With DFT-r2SCAN, we obtain for cubic Ni7Fe in Fm-3m, no. 225 a logarithmic volume derivative of the magnetic moment of 0.53 and a bulk modulus under hydrostatic loading of 215 GPa.
Calculations on monoclinic Au2Cu5Pt2 in C2/m, no. 12 with DFT-r2SCAN yield a number of electrons in occupied 5d states per Pt atom of 9.3, a platinum 5d band centre (filled states only, Fermi level at zero) of -2.94 eV, a number of electrons in occupied 3d states per Cu atom of 9.8, a copper 3d band centre (filled states only, Fermi level at zero) of -2.57 eV, a number of electrons in occupied 5d states per Au atom of 9.7 and a gold 5d band centre (filled states only, Fermi level at zero) of -4.84 eV.
Calculations on monoclinic La4CSe2S in P2/m, no. 10 with r2SCAN+rVV10 yield an imaginary part of the interband dielectric function at 0.5 eV of 38, an imaginary part of the interband dielectric function at 0.75 eV of 13, an imaginary part of the interband dielectric function at 1 eV of 8.9, an imaginary part of the interband dielectric function at 1.25 eV of 4.9, an imaginary part of the interband dielectric function at 1.5 eV of 4.3 and an imaginary part of the interband dielectric function at 2 eV of 3.8.
With r2SCAN+U, we obtain for trigonal PuMgAcO6 in P312, no. 149 a magnetic moment per atom of 0.1 μB per atom.